Computed values

a MoS2 monolayer on a polar CuInP2S6 monolayer ((2×2)/(1×1) supercell, lattice mismatch taken up by the polar layer, its dipole and Cu side facing MoS2) was studied in rev-vdW-DF2 with spin-orbit coupling (remark: not checked against measurements), where its valence band offset (MoS2 VBM minus polar-layer VBM) equals 0.126 eV, its MoS2 VB edge position relative to E_vac below the polar layer equals -6.454 eV, its energy of the MoS2 conduction band minimum minus that of the polar layer equals 0.443 eV and its conduction band edge Ec of MoS2 with respect to the vacuum level beneath the polar layer equals -4.774 eV. A Zn atom (bonded to 5 O; 3.02 Å from the defect) at an O vacancy holding one H (charge +1; as H on metal; the missing O was bonded to 1 In, 2 Ga and 1 Zn; nearest metals Ga at 2.0 Å, Ga at 2.2 Å, Zn at 2.2 Å, In at 2.6 Å and Ga at 2.9 Å) in amorphous oxide with a metal composition of In:Ga:Zn = 2:3:1 was studied in LAK on r²SCAN geometries (remark: such values missed their lab check; a learned potential made the glass; includes a lasting rearrangement of the glass), where its ⁶⁷Zn quadrupole coupling C_Q (eQV_zz/h) equals 21.5 MHz. Within r²SCAN+rVV10//rev-vdW-DF2, the reaction TiF* + H* → Ti* + HF* on Si-terminated C49-TiSi2(021) (axes a < c < b) (remark: the same calculation in rev-vdW-DF2 missed its lab check; only an estimate, as no saddle converged) is found to have an activation barrier with respect to the separately adsorbed reactants of 3.04 eV. The reaction Ru(EtCp)2 → C14H17Ru* + H* (by C-H scission; Ru(EtCp)2 = bis(ethylcyclopentadienyl)ruthenium) at a full inhibitor layer of ethanol (bound by EtOH → C2H5O* + ½ H2; 5.4 per nm²) on clean Co(0001) (A = 1.47 nm² per cell) was studied in r²SCAN+rVV10 (remark: not checked against measurements; an unconfirmed saddle; the inhibitors move aside, over an unknown barrier), where its ETS relative to the separated reactants equals 1.86 eV, its activation barrier from the adsorbed state equals 2.49 eV and its ΔETS, inhibited minus uninhibited surface, each at its best site equals 2.47 eV. Within r²SCAN with semicore states, an O atom (bonded to 3 In and 1 Ga at 1.89 to 2.47 Å) in amorphous oxide with a metal composition of In:Ga:Zn = 1:2:1 (quenched, defect-free, sample ID 4) (remark: such values missed their lab check; a learned potential made the glass; the sign means little, as η is near 1) is found to have a ¹⁷O quadrupole coupling C_Q (eQV_zz/h) of 2.93 MHz. Within r²SCAN+rVV10//rev-vdW-DF2, CH3N(CH)CH3 adsorbed on Cu(111) (remark: the same calculation in rev-vdW-DF2 missed its lab check) is found to have a formation energy E_f with respect to gaseous CH4, NH3 and H2 of 3.72 eV. Within transition-state theory on rev-vdW-DF2//r²SCAN+rVV10, the reaction [C5H7O2]* + Hf(NMe2)4 → NMe2* + [C5H7O2]Hf(NMe2)3* (Hf(NMe2)4 = tetrakis(dimethylamido)hafnium) at a full inhibitor layer of acetylacetone (enol) (bound by Hacac → C5H7O2* + ½ H2; 3.4 per nm²) on bare TiN(100) surface (1.78 nm² slab cell, gas phase at 10 Pa) (remark: not checked against measurements; from a constrained structure, not a true saddle; its electronic state is in doubt; with estimated vibrations) is found to have an Arrhenius activation energy of the reaction from the adsorbed state at 250 °C of 3.77 eV and a base-10 logarithm of the unimolecular rate constant from the adsorbed state in s⁻¹ at 250 °C of -28.5. Within rev-vdW-DF2, MoO(acac)(ads) → MoO(ads) + acac(ads) on Mo(111) (acac: acetylacetonate) (remark: this method puts whole depositions too far uphill) is found to have a ΔE of reaction with adsorbates at infinite separation of -0.01 eV. Within ωB97M-V/C-PCM//B3LYP-D4, the splitting of the Zn(OH)(H2O)2-OZn(OH)(H2O)2 cluster at its Zn-O linkage by HF2⁻ in aqueous medium (model for IGZO, ITO and other In, Ga, Zn or Sn oxides) (extra explicit waters: 3, etchant: 1 M, path: new group binds to the metal first) (remark: this method missed its lab check; includes the metal's uptake of water; the metal may hold too few waters; forms with a further bridge, which can be much lower, were left out) is found to have a free energy of the pre-reaction complex with respect to the isolated reactants at 25 °C of -34.0 kJ mol⁻¹, a ΔG of TS1 for Zn-F bond formation at 25 °C with respect to the separate reactants of -23.3 kJ mol⁻¹, a Gibbs free energy of the intermediate (bond intact, new non-water ligand on the metal) relative to the separated reactants at 25 °C of -42.0 kJ mol⁻¹, a Gibbs energy of the second transition state relative to the separated reactants (Zn-O forms and Zn-O breaks, 25 °C) of -5.2 kJ/mol and a Gibbs free energy of the product complex relative to the separated reactants at 25 °C of -30.7 kJ mol⁻¹. the surface reaction CH3C(CH2)2NH2(ads) → CH3C(CH)(CH2)NH2(ads) + H(ads) on the Mo/N-terminated (001) plane of β-Mo2N was studied in optB88-vdW//rev-vdW-DF2 (remark: not checked against measurements), where its ΔE of reaction with adsorbates at infinite separation equals 0.09 eV. Within r²SCAN+rVV10, one He atom in Al3O3N (amorphous) (at the bottleneck of one simulation cell, within a ring of 5 Al, 1 N and 4 O, centered 1.67 Å from the nearest atom of the unperturbed glass, shortest contact He···O 2.00 Å) (remark: a learned potential made the glass) is found to have a jump distance of 6.2 angstrom, a maximum displacement of any glass atom between the initial and final states of the hop of 0.2 angstrom, a ΔE‡ for that one hop from the shallower to the deeper site (coarser settings) of 0.73 eV and a migration energy Em for that individual jump from its deeper side, computed with coarser settings of 1.23 eV. Within PBE0-D3(BJ), the gas-phase reaction ZrCp2(OiPr)2 → ZrCp2(OiPr) + OiPr is found to have a Zr-O internuclear distance to the outgoing ligand in the undissociated reactant of 1.955 angstrom, a total Mayer-Wiberg bond order to the leaving ligand of 0.93, a relaxed force constant of the cleaved bond, before cleavage of 256 N/m, a Bader charge of the leaving ligand in the reactant of -0.66 e and an electronic dissociation energy with fragments kept at their geometries in the reactant of 448 kJ mol⁻¹. Ge substituting for Zn near the a-HfO2/a-InGaZn4O7 interface (distance from interface 1 into the amorphous InGaZn4O7: 2.3 Å) was studied in HISS (remark: one site in one model; shallow levels aren't counted), where its q for E_VBM ≤ EF ≤ E_CBM in a-InGaZn4O7 equals 2 e. Within r2SCAN, an O atom (neighbours Zn at 1.99 Å (which has 4 O), In at 2.18 Å (6 O), In at 2.20 Å (5 O), In at 2.20 Å (5 O); 2.79 Å from the defect) at an O vacancy holding one H (charge +1; as H on metal; the missing O was bonded to 3 In and 1 Zn; nearest metals Zn at 1.8 Å, In at 2.2 Å, In at 2.3 Å, In at 2.5 Å and In at 3.6 Å) in amorphous oxide with a metal composition of In:Ga:Zn = 5:1:3 (remark: not checked against measurements; a learned potential made the glass; without the cell's charged background, about 0.2 eV higher per unit of positive charge; with the core hole its sign may differ) is found to have an O 1s BE shift (initial state only) vs. mean O BE of the defect-free film of -0.01 eV and an initial-state O 1s core-level binding energy shift relative to the same atom in the defect-free structure of 0.50 eV. bond cleavage in BH3* to yield BH2* and H* on Ru(0001) with an acetylacetonate adlayer of 2.5 ligands nm⁻² (1.59 nm² cell, acac: acetylacetonate) was studied in harmonic transition-state theory on r²SCAN+rVV10//rev-vdW-DF2 (remark: the same calculation in rev-vdW-DF2 missed its lab check on clean surfaces' barriers), where its lg(k_fwd/s⁻¹) at 200 °C equals 8.2, its lg(k_fwd/s⁻¹) at 300 °C equals 9.2, its lg(k_fwd/s⁻¹) at 400 °C equals 9.9 and its log10 of the reverse rate constant in s⁻¹ at 300 °C, per site at unit coverages equals 13.1. a vacuum-separated Hf0.5Zr0.5O2 (011) slab containing 12 cation planes and constructed from the non-centrosymmetric orthorhombic structure (space group Pca2_1) (c-axis bulk polarization, alternating hafnium and zirconium planes, uncovered surfaces, face polarity assigned as cut) was studied in r²SCAN+rVV10 (remark: this method missed its lab check; the film left that phase as it relaxed, and what it became depends on the search), where its cation interlayer relaxation Δd_7,8 vs. bulk (counted from the P+ surface) equals -24.0 %, its cation interlayer relaxation Δd_8,9 vs. bulk (counted from the P+ surface) equals 31.4 %, its cation interlayer relaxation Δd_9,10 vs. bulk (counted from the P+ surface) equals -27.1 %, its cation interlayer relaxation Δd_10,11 vs. bulk (counted from the P+ surface) equals 38.8 % and its cation interlayer relaxation Δd_11,12 vs. bulk (counted from the P+ surface) equals -36.0 %. The reaction SiMe3(NMe2) → SiMe3* + NMe2* (dissociative adsorption) on clean (0001) facet of α-phase Al2O3 (A = 1.37 nm² per surface cell) was studied in r²SCAN+rVV10 (remark: not checked against measurements), where its ΔE_ads before reaction (negative if bound) equals -2.36 eV, its E_rxn (product vs. separated reactants) equals -1.35 eV and its best-site reaction energy, separated reactants to product (best of the sites found) equals -1.40 eV. Within r²SCAN+rVV10//rev-vdW-DF2, IrO2 adsorbed on the Ir(211) surface (remark: the same calculation in rev-vdW-DF2 missed its lab check on binding energies) is found to have a harmonic-oscillator adsorption free energy at 10 Pa, 200 °C of -4.58 eV, a harmonic-oscillator adsorption free energy at 10 Pa, 300 °C of -4.29 eV and a harmonic-oscillator adsorption free energy at 10 Pa, 400 °C of -4.00 eV. Within PBE0-D3(BJ)/SMD//B3LYP-D4, the aqueous Si(NHSiH3)(OSiH3)(OH)-NHSiH3 + HF reaction (Si–N cleavage, silicon oxynitride cluster model) (with 3 extra explicit water molecules and 1 M etchant, via an associative route) (remark: this method missed its lab check; ωB97M-V's Si-N barriers are far below those from measured etch rates) is found to have an effective activation Gibbs energy at 25 °C (maximum rise above the lowest preceding minimum, reactants included) of 54.0 kJ mol⁻¹ and a per-bond log10 TST rate (rate in s⁻¹) for 1 M etchant at T = 25 °C of 3.3. Within RPBE on r²SCAN geometries, the antiphase boundary on (110) in AlRh in Pm-3m (1/2[1-11] translation, with the structure then moved off ideal parallel to the fault plane) (remark: the same calculation in r2SCAN missed its lab check) is found to have a planar fault energy of 592 mJ/m². Within HSE06 (relaxed in HSE06), an O vacancy in amorphous In-Ga-Zn oxide (In:Ga:Zn = 1:3:2) (Fermi level at the conduction band minimum, against ½O2) (remark: a learned potential made the glass; not checked against measurements) is found to have a standard deviation over samples of the lowest formation energy plus long-range migration barrier, charge +2 of 0.18 eV. gaseous RuH(CO)4⁺ (singlet, cation of: tetracarbonylhydridoruthenium) was studied in ωB97X-D3(BJ), where its zero-point energy equals 1.166 eV. a pair of neutral N and Ir atoms in vacuum (lowest state found, referenced to the free atoms) was studied in scalar-relativistic PBE0 (remark: not checked against measurements; lacks spin-orbit coupling, which matters here), where its V(r = 1.4 Å) equals -3.602 eV and its V(r = 1.5 Å) equals -5.046 eV. C on P's site in zinc-blende AlP in F-43m (charge -1) was studied in r2SCAN, where its off-center displacement of C equals 0.00 angstrom. charge-compensated Mg-doped tetragonal ZrO2 (P42/nmc) with Mg on 3.12% of cation sites and vacancies on 1.56% of O sites (in-plane lattice fixed to the polar phase's (001) plane at -3% biaxial strain, most stable orientation of this phase, one Zr31MgO63 special quasirandom structure) was studied in LDA (remark: the same calculation in r2SCAN+rVV10 missed its lab check), where its direction-averaged clamped-strain static permittivity equals 32.9, its out-of-plane static dielectric constant at fixed strain, with the fourfold axis along the film normal equals 20.5, its minimum principal value of the static relative permittivity tensor at fixed strain equals 20.5, its intermediate principal clamped static permittivity ε^S equals 36.6 and its highest principal static k value at fixed strain equals 41.7. the Σ9 (111)/(-1-15)[1-10] asymmetric tilt grain boundary in CsCl-type NiAl was studied in PBEsol + Landauer transport (remark: the same calculation in r2SCAN missed its lab check on pure metals' clean boundaries), where its RA equals 0.868 fΩ m², its average reflection probability R for electrons incident from the (111) grain equals 49.6 %, its average reflection probability R for electrons incident from the (-1-15) grain equals 45.3 % and its Landauer conductance per unit area equals 0.5463 ×10¹⁵ S/m². The reaction GeH2* → GeH* + H* (decomposition of an adsorbed fragment; the group's H moves to a surface Si atom that is bonded to its site) bridging neighbouring atoms of two dimers in one row (Si and Si) on otherwise bare Si(001)-(2×1) (A = 2.36 nm² per surface cell) was studied in HSE06-D3(BJ)//r²SCAN+rVV10 (remark: not checked against measurements; a state with two lone dangling bonds may have a lower, spin-polarized form), where its net energy change on reaction, ΔE equals -0.03 eV. An arsenic atom occupying an oxygen lattice site in m-ZrO2 (charge +2, spin 1/2, on the O site with 3 Zr at a mean 2.09 Å, about C1 symmetry, nucleus: Zr with 6 O at 2.05 to 2.21 Å and 1 As at 2.58 Å, 2.58 Å from the atom with the most spin) was studied in PBEsol on HSE06 geometries (remark: this charge is never the stable one; the sign means little, as η is near 1), where its ⁹¹Zr quadrupole coupling constant CQ equals 39.4 MHz. A titanium atom occupying an indium lattice site complexed with an oxygen interstitial in bixbyite In2O3 (charge 0, spin 1/2, on the In site with 6 O at a mean 2.19 Å, about C1 symmetry, nucleus: In with 6 O at 2.12 to 2.20 Å, 3.76 Å from the atom with the most spin) was studied in PBEsol on HSE06 geometries (remark: this charge is never the stable one), where its e²Qq/h of ¹¹⁵In equals 119 MHz and its atomic spin population (Voronoi partitioning) equals 0.001 electrons. Within ωB97M-V//ωB97X-D3(BJ), the product-side complex on the gas-phase ligand-exchange pathway from MoO2F2 + Al(CH3)3 to MoO2(CH3)F + Al(CH3)2F (singlet state) (remark: not checked against measurements) is found to have a relative enthalpy at 298 K (vs. separated reactants) of -188.6 kJ mol⁻¹. An O atom (bonded to 3 In and 1 Zn at 2.13 to 2.24 Å) in amorphous InZnO_x (In/Zn = 1/1) (quenched, defect-free, sample ID 3) was studied in r2SCAN (remark: such values missed their lab check; a learned potential made the glass), where its ¹⁷O quadrupole coupling C_Q (eQV_zz/h) equals -1.93 MHz and its electric-field-gradient (EFG) asymmetry η equals 0.67. monoclinic (P21/c) HfO2 with In on 3.12% of the cation sites and Ta on 3.12% of the cation sites (stress-free, one quasi-random Hf30InTaO64 cell) was studied in LDA, where its direction-averaged clamped-strain static permittivity equals 17.7, its minimum principal value of the static relative permittivity tensor at fixed strain equals 14.4, its intermediate principal clamped static permittivity ε^S equals 18.4 and its highest principal static k value at fixed strain equals 20.3.